compound & system & functional & remark & Hf 4f7/2 BE shift from the substrate signal [eV] \\
\hline
HfO₂(-111) (monoclinic, clean surface) & surface Hf atom (bonded to 6 O, and to N of the adsorbate; 0.9 Å below the adsorbate-free surface's top heavy atom; one of 2 alike) beside the adsorbed product of the step SiH(NMe2)3 → SiH(NMe2)2* + NMe2*, coverage 0.76 per nm² & PBEsol ΔSCF on r2SCAN+rVV10 geometries & its lab check passed, but had no case like this; the product may have lower forms; less sure for a transition metal in a compound & 0.21 \\